DFT-r2SCAN gives the (310) surface of Mn2Al3 [P4132] a surface energy σ of 1.56 J/m².
DFT-r2SCAN predicts that the (111) surface of Mn3Ni24Si5 [Pm-3m] has a surface energy σ of 2.02 J/m².
r2SCAN+rVV10 gives the Th3BiSb3(12-32) surface [#161] a surface energy σ of 1.15 J/m².
DFT-r2SCAN gives the (010) surface of VPd3S [Cc] a surface energy σ of 0.57 J/m².
DFT-r2SCAN gives the FeNi2Ge3(121) surface [#62] a surface energy σ of 1.53 J/m².
DFT-r2SCAN gives the Cd3Cr8GeS16(110) surface [#115] a surface energy σ of 0.78 J/m².
DFT-r2SCAN predicts that the (10-10) surface of Fe3Bi [P63/mmc] has a surface energy σ of 0.65 J/m².
r2SCAN+rVV10 predicts that the Ba2Bi(101) surface [#139] has a surface energy σ of 0.52 J/m².